Simulation summary

formula & space group & case & theory & result \\
\hline
fluorite-type Sn2Pt & - & Cr-for-Pt substitution (CrPt), 1 in 8 & revTPSS & density of states within about 0.4 eV of the Fermi level 0.355 states/eV per atom; net spin moment of the cell 3.235 μB; largest spin moment on one atom 2.886 μB \\
Ti2As & P31m & neutral As vacancy (site 2 of 2), 54-atom cell & DFT (r2SCAN) & density of states within about 0.4 eV of the Fermi level 0.787 states/eV per atom \\